Calculated properties

Cd$_{3}$HgS$_{3}$Se (No. 8) by DFT-PBEsol → average electron effective mass 0.06 m0